* orthorhombic niobium vanadium boride (NbVB4) [Pmma], superlattice with 2/2 periodicity: r2SCAN meta-GGA electron-phonon coupling strength λ 0.630, mean free path l_e of conduction electrons at 300 K 5.265 nm
* cubic Ba-Sr-Na compound Ba2SrNa [F-43m], with the lattice vectors of Ba2SrCa: DFT (PBEsol) electron-phonon coupling strength λ 0.751, mean free path l_e of conduction electrons at 300 K 2.467 nm